Computed values

The (110) facet of Nb₃Au (P4/mmm, tetragonal) (d_slab = 7.1 Å) was studied in r2SCAN+SOC (remark: doubtful: it includes the strain energy of another functional's geometry), where its specific surface energy equals 2.06 J m-2.

The (100) facet of CoPd₃Ni₄ (I4/mmm, tetragonal) (d_slab = 9.2 Å) was studied in HSE06 (remark: doubtful: the cells may be in different spin or electronic states, so their differences needn't come from the stated change), where its DOS near EF (about ±0.2 eV) equals 0.274 states/eV per atom, its spin polarization ratio near the Fermi energy equals -27.58 % and its largest atomic spin magnetic moment equals 2.382 Bohr magnetons.

Within PBEsol+DMFT, a neutral vacancy on the manganese sublattice (V_Mn) in YMn₂Al₂C (P4/mmm, tetragonal) (supercell of 24 atoms) is found to have a maximum PM-phase persistent d-shell moment of 1.898 Bohr magnetons and a maximum equal-time d-shell moment of 2.540 Bohr magnetons.

The (100) facet of BeZn₂Te₃ (Imm2, orthorhombic) (d_slab = 10.4 Å) was studied in PBEsol, where its specific surface energy equals 0.37 J m-2.

A neutral vacancy on the magnesium sublattice (V_Mg) in MgIn₂ (I4/mmm, tetragonal) (27-atom supercell, Mg-rich conditions) was studied in PET-OMat-S (machine-learned potential), where its E_f equals 0.35 eV.

Within vdW-DF-cx, the (100) facet of LaHfNbN₃ (P2₁/m, monoclinic) (d_slab = 16.7 Å) is found to have a DOS near EF (about ±0.2 eV) of 0.391 states/eV per atom.

A gallium-on-indium substitution (Ga_In) in HgInPSe (R3m, rhombohedral) (x_Ga = 25%) was studied in WC, where its calculated electronic gap between occupied and empty levels equals 0.000 eV.

The (100) facet of Mg₃SSe₂ (Immm, orthorhombic) (d_slab = 3.8 Å) was studied in HSEsol, where its calculated direct band gap equals 2.994 eV.

A tungsten-on-tantalum substitution (W_Ta) in Na₂LiTaS₄ (P-42m, tetragonal) (1/4 substitution) was studied in SOGGA, where its ΔE_sub equals 2.51 eV.

Within LDA, C substituting for Sn in Si4Ge3Sn (C2) (1 in 6) is found to have a ΔE_sub of 0.68 eV.

HfZrTiPtAu₂Al₃ (Pm, monoclinic) was studied in PBEsol, where its DOS near EF (about ±0.4 eV) equals 0.497 states/eV per atom and its HfZr₂PtAu₂Al₃–HfTi₂PtAu₂Al₃ mixing energy (Amm2 endmembers as reference) equals 1.297 meV atom⁻¹.

Within r²SCAN, Sr2Ag2ZrSe3S2 (C2/m) is found to have a hole effective mass (harmonic mean over directions) of 0.445 m_0 and a Sr₂Ag₂ZrS₅–Sr₂Ag₂ZrSe₅ mixing energy (C2/m endmembers as reference) of 6.403 meV atom⁻¹.

The (11-20) facet of Mg₃Y₄Bi (R-3m, rhombohedral) (d_slab = 8.0 Å) was studied in r²SCAN, where its average nearest-neighbor distance ⟨dNN⟩ equals 3.201 Å, its separation of the film's two opposite outermost atomic planes equals 5.896 Å and its minimum nearest-neighbour distance equals 3.161 Å.

Within PBEsol, a neutral In-on-Y antisite in Y2Cu3InGa4 (P-4m2) (30-atom cell) is found to have a DOS near EF (about ±0.4 eV) of 0.371 states/eV per atom.

A bromine-on-tellurium substitution (Br_Te) in Hf₅Te₄ (I4/m, tetragonal) (1/12 substitution) was studied in PBEsol, where its ΔE_sub equals 0.62 eV.

BeCd₄Se₅ (I-4, tetragonal) was studied in r²SCAN, where its electron effective mass m* equals 0.13 m_0.

A zirconium-on-palladium substitution (Zr_Pd) in CsCl-type PdAl (1/16 substitution) was studied in r²SCAN (remark: doubtful), where its ΔE_sub equals 2.18 eV.

A tellurium-on-sulfur substitution (Te_S) (site 1 of 4) in 6R-TaS₂ (1/16 substitution) was studied in r2SCAN+rVV10 (remark: doubtful: the cells may differ in a second way, such as a distortion that only some of them made, so their differences needn't come from the stated change), where its DOS near EF (about ±0.4 eV) equals 0.482 states/eV per atom.

Within MS0, a zinc-on-indium substitution (Zn_In) in InAl₄P₂As₃ (I-4m2, tetragonal) (1/5 substitution) (remark: doubtful: it includes the strain energy of another functional's geometry) is found to have a ΔE_sub of 0.69 eV.

Within r²SCAN, SrRh₆Sn₃As (P-6m2, hexagonal) is found to have a unit-cell parameter a of 7.498 Å and a lattice parameter c of 4.007 Å.

La3GaAl4O12 (Cm) was studied in WC (remark: doubtful: it includes the strain energy of another functional's geometry), where its LaAlO₃–GaAlO₃ mixing energy (P21/m endmembers as reference) equals 48.21 meV atom⁻¹.

K₅H₃F₂ (C2/m, monoclinic) was studied in PBEsol, where its electron effective mass m* equals 0.99 m_0.

Neutral antisite manganese on the antimony sublattice (Mn_Sb) in Hf₅MnSb₂ (C2/c, monoclinic) (supercell size: 32 atoms, reference: pure elements) was studied in r²SCAN (remark: doubtful), where its E_f equals 1.76 eV.

Within HISS+SOC, the (11-20) surface of CsZnAs (P-6m2) (6.3 Å film) is found to have an ionization energy of 3.93 eV.

Within SOGGA11, PdAu₅In₂ (Pbam, orthorhombic) is found to have a DOS near EF (about ±0.4 eV) of 0.355 states/eV per atom.

The (100) facet of YPdBC (P4/nmm, tetragonal) (d_slab = 11.1 Å) was studied in r2SCAN+D3(BJ), where its workfunction equals 3.61 eV.

Within r²SCAN, a neutral bismuth self-interstitial (Biᵢ) in PbBi₂S₄ (R-3m, rhombohedral) (supercell size: 28 atoms, reference: pure elements) (remark: doubtful: it includes the strain energy of another functional's geometry) is found to have an E_f of 2.73 eV.

A titanium-on-zirconium substitution (Ti_Zr) in Hf₃Zr₂C₂N₃ (C2/m, monoclinic) (1/6 substitution) was studied in PBEsol, where its DOS near EF (about ±0.4 eV) equals 0.234 states/eV per atom.

Within AM05, a cobalt-on-aluminum substitution (Co_Al) in MoAl₁₂ (Im-3, cubic) (x_Co = 8.33%) is found to have a DOS near EF (about ±0.4 eV) of 0.487 states/eV per atom.

S substituting for O (site 1 of 3) in LaScGeO5 (C2/c) (10% S) was studied in HISS+SOC, where its calculated max. energy gap near EF equals 4.140 eV and its calculated electronic gap between occupied and empty levels equals 4.140 eV.

The (11-20) facet of NaInSe₂ (R-3m, rhombohedral) (d_slab = 6.0 Å) was studied in PBE0@PBE, where its calculated direct band gap equals 2.544 eV.

Mg₂CdHg₅S₈ (I-42m, tetragonal) was studied in r²SCAN (remark: doubtful: two programs disagree under PBEsol), where its mean atomic volume equals 25.1 A^3/atom.